We ran TASK on tetragonal MgCd$_{4}$S$_{4}$Te (#119) and found that its m$_{e}$* is 0.23 m₀.
We ran r2SCAN+D3(BJ) on rhombohedral Si$_{6}$H$_{12}$N$_{3}$OP (#160) and found that its m$_{e}$* is 0.71 m₀.
We ran GLLB-SC on rhombohedral Cs$_{4}$RbCuSb$_{2}$ (#166) (under uniaxial strain of +2% in the [1$\bar{1}$00] direction) and found that its m$_{e}$* is 0.26 m₀.
When CdAl2SiO6 (R3) is calculated with DFT-PBEsol, the m$_{e}$* is 0.36 m₀.
When monoclinic LuTaSe$_{4}$ (#13) is calculated with DFT (r2SCAN), the m$_{e}$* is 1.22 m₀.
We ran vdW-DF-cx on Cd2GeSe4 (I-42m) and found that its m$_{e}$* is 0.15 m₀.
We ran rev-vdW-DF2 on monoclinic AuNCO (#6) and found that its m$_{e}$* is 0.72 m₀.
We ran TASK on monoclinic C$_{2}$N$_{2}$O$_{6}$S$_{2}$ (#15) (6 GPa) and found that its m$_{e}$* is 3.22 m₀.
When monoclinic C$_{6}$H$_{16}$I$_{2}$N$_{2}$Pd (#15) (2 GPa) is calculated with r2SCAN-L, the m$_{e}$* is 1.11 m₀.
We ran LAK on monoclinic sodium hydrogen selenide (#11) and found that its m$_{e}$* is 0.33 m₀.
When trigonal AgGaP$_{2}$Se$_{6}$ (#163) (+1% biaxial strain parallel to (0001)) is calculated with rev-vdW-DF2 (remark: doubtful: the gap is so narrow that the bands may be inverted), the m$_{e}$* is 0.16 m₀.
When orthorhombic MgZn$_{3}$S$_{2}$Se$_{2}$ (#42) is calculated with DFT-PBEsol, the m$_{e}$* is 0.15 m₀.
When ferroelectric lithium tantalate (sheared by +2.25% between the [0001] and [11$\bar{2}$0] axes) is calculated with SOGGA, the m$_{e}$* is 0.87 m₀.
When orthorhombic KMn$_{2}$Br$_{7}$ (#65) is calculated with hybrid DFT (HSE06) (remark: not the ground state), the m$_{e}$* is 0.28 m₀.
We ran DFT (r2SCAN) on K5AgO2Po (P4/mmm) (remark: doubtful) and found that its m$_{e}$* is 0.55 m₀.
We ran r2SCAN+rVV10+SOC on monoclinic C$_{3}$HClTe$_{3}$ (#14) (2 GPa) and found that its m$_{e}$* is 1.02 m₀.
We ran SCAN on monoclinic GaAlBSb$_{3}$ (#8) (remark: doubtful: the gap is so narrow that the bands may be inverted) and found that its m$_{e}$* is 0.20 m₀.
We ran DFT (LDA) on rhombohedral C$_{3}$I$_{3}$As$_{3}$ (#167) (3 GPa) and found that its m$_{e}$* is 0.44 m₀.
We ran DFT (r2SCAN) on monoclinic Lu$_{2}$AlNbO$_{7}$ (#8) (+0.8% biaxial strain parallel to (001)) (remark: doubtful) and found that its m$_{e}$* is 2.73 m₀.
When tetragonal Rb$_{2}$SeCl$_{4}$Br$_{2}$ (#139) is calculated with hybrid DFT (HSE06), the m$_{e}$* is 0.54 m₀.
When trigonal PbZn$_{2}$Se$_{2}$Te (#156) is calculated with SCAN, the m$_{e}$* is 0.74 m₀.
When tetragonal Cs$_{2}$SF$_{2}$Br$_{4}$ (#139) is calculated with hybrid DFT (HSE06), the m$_{e}$* is 0.73 m₀.
We ran rev-vdW-DF2 on CaClI (C2/m) (remark: doubtful) and found that its m$_{e}$* is 0.81 m₀.
We ran DFT-PBEsol on trigonal LaYSn$_{2}$Sb$_{2}$O$_{12}$ (#157) (+2.25% biaxial strain parallel to (0001)) and found that its m$_{e}$* is 0.47 m₀.